r²SCAN+rVV10//rev-vdW-DF2 run on the reaction SiH2OC(CH3)(CHC(CH3)(O))* → acac* + SiH2* on Ru(10-15), acac: acetylacetonate (remark: the same calculation in rev-vdW-DF2 missed its lab check; only an estimate, as no saddle converged) finished: activation barrier from the adsorbed reactant = 0.41 eV